Computed values

Boltzmann equation in PET-MAD, on a structure that the potential relaxed and DFT didn't run on trigonal CsSrBiO3 (P3), temperature: 300 finished: coherence fraction κ_C/κ_L at 300 K (MLIP, BTE) = 14.99 %, 4ph share of the total scattering rate of heat-carrying phonons at 300 K (phonon BTE with an ML potential) = 9.5 %, MLIP-BTE mean free path Λ_50 at 50% thermal conductivity accumulation at 300 K = 19.1 nm, lattice thermal conductivity along the a axis at 300 K from the Boltzmann transport equation with a machine learning interatomic potential = 1.65 W/m-K, phononic thermal conductivity κ_ph parallel to the crystallographic b axis at 300 K from the BTE with a machine learning potential (MLP) = 1.65 W/m-K, c-axis phonon thermal conductivity κ_ph at T = 300 K (Boltzmann transport equation, MLFF) = 0.54 W/m-K
Boltzmann equation in r2SCAN+rVV10 run on GaAlGe4As2 (R3m), temperature: 300 finished: isotropically averaged lattice contribution to the thermal conductivity at 300 K (vdW-corrected r2SCAN) = 36.3 W/m-K, worst-direction phonon thermal conductivity k_ph at 300 K (Boltzmann transport, r2SCAN) = 27.40 W/m-K, max-to-min anisotropy ratio of the phonon thermal conductivity at 300 K from r²SCAN BTE calculations = 1.49, average phonon broadening relative to mode frequency at 300 K from the BTE with the r2SCAN functional = 0.42 %, proportion of κ_L due to wave-like phonon tunnelling at 300 K (Boltzmann equation, r2SCAN) = 0.47 %
HSE06, with r2SCAN's spin-orbit correction run on orthorhombic ThSb2O7 (Imma), wavelength: 248, thickness: 2000, diameter: 80, bias: 5, gap: HSE06, bands: semilocal, electron mobility: 65, hole mobility: 2.8 (remark: with an input set by hand) finished: calculated band gap energy E_g of the photodiode material = 3.57 eV
PBEsol+U run on triclinic CaCrP2O7 (P-1) finished: optical dielectric constant = 3.15, lowest optical phonon frequency = 67 cm⁻¹, highest Γ-point phonon frequency including LO–TO splitting = 1209 cm⁻¹, Pekar factor 1/ε_∞ − 1/ε_0 = 0.197
r2SCAN+rVV10 run on rhombohedral Cu2Bi4Te (R-3m) finished: theoretical density = 9.01 g/cm³, energy relative to the most stable decomposition products = 85 meV atom⁻¹, cohesive energy = 2.98 eV per atom, DOS at E_F = 0.236 per eV per atom
Boltzmann equation in PET-OMat, on a structure that the potential relaxed and DFT didn't run on rhombohedral LiFeO2 (R-3m), temperature: 300 finished: mean lattice thermal conductivity κ_L at 300 K (BTE, machine learning potential) = 6.67 W/m-K, lattice contribution to the thermal conductivity at 300 K, maximum over all directions (Boltzmann transport, machine-learnt potential) = 8.19 W/m-K, lowest principal lattice thermal conductivity (LTC) at 300 K from a phonon BTE calculation with a machine learning potential (MLP) = 3.64 W/m-K, ratio of κ_L along the most conductive direction to that along the least conductive at 300 K (Boltzmann transport, ML interatomic potential) = 2.25, mean phonon thermal conductivity κ_ph at 300 K for isotopically pure material (Boltzmann transport, machine-learned force field) = 6.71 W/m-K, average fractional linewidth Γ/ω at T = 300 K from the phonon BTE with an ML potential = 5.05 %
r2SCAN run on tetragonal ScAg3 (I4/mmm) finished: net magnetic moment μ = 0.0 μB per atom
PBEsol with the coupling to phonons run on tetragonal YZr2N3 (I4/mmm) finished: γ = 5.76 mJ/(mol K²)
r2SCAN run on cubic Ba6HfO8 (Fm-3m), (410) surface finished: surface energy γ = 0.6 J/m^2
r2SCAN+rVV10 run on orthorhombic Cs2TlInAs2 (Ibam) finished: theoretical density = 5.82 g/cm³, energy relative to the most stable decomposition products = 32 meV atom⁻¹, cohesive energy = 2.61 eV per atom
r2SCAN run on monoclinic Ge2O3F2 (C2/c) finished: calculated band gap = 2.4 eV
r2SCAN run on GdYH2O2 (Pmc21) finished: heat of formation = -2.5 eV per atom